Calculated properties

Task: estimate the PBEsol result for N substituting for O (site 4 of 4) in HfSn3O8 (P2) (1 in 16).
Answer: net μ_spin per cell 1 μB and largest local spin magnetic moment μ_spin 0.699 μB

Task: estimate the r²SCAN result for Sc substituting for Hf in Hf2MnCo3 (P63/mmc) (1 in 12) (remark: not the ground state; doubtful).
Answer: net μ_spin per cell 30.71 μB

Q: What does r²SCAN give for a neutral Ti-on-Al antisite in Ti2PtAl3 (P63/mmc) (36-atom cell) (remark: doubtful)?
A: The net μ_spin per cell is 13.33 μB.

Task: estimate the r²SCAN+D4 result for Cu substituting for Si in Al2SiO5 (Pnnm) (1 in 4).
Answer: net μ_spin per cell 3 μB and largest local spin magnetic moment μ_spin 1.119 μB

Task: estimate the N12 result for substitutional silicon on the aluminum site (site 1 of 3) in rhombohedral Al₃As₈In₅ (R3m) (1 in 9) (remark: doubtful).
Answer: net μ_spin per cell 0.375 μB and largest local spin magnetic moment μ_spin 0.052 μB

Q: What does vdW-DF2 give for substitutional zinc on the chromium site in tetragonal Cr₂MgTe₄ (I4₁/amd) (1 in 8) (remark: doubtful: the moment doesn't fit the electron count, so bands are partly filled on this k-mesh)?
A: The net μ_spin per cell is 20.45 μB and the largest local spin magnetic moment μ_spin is 2.933 μB.

Q: What does rVV10 give for a neutral selenium vacancy (next to 3 Mn and 1 V) in monoclinic Mn₂Se₃V (Pm) (24-atom cell) (remark: doubtful)?
A: The net μ_spin per cell is 0.300 μB and the largest local spin magnetic moment μ_spin is 3.625 μB.

Task: estimate the r²SCAN+rVV10 result for substitutional tantalum on the zinc site in hexagonal zinc telluride (P6₄22) (1 in 12).
Answer: net μ_spin per cell 3 μB and largest local spin magnetic moment μ_spin 1.776 μB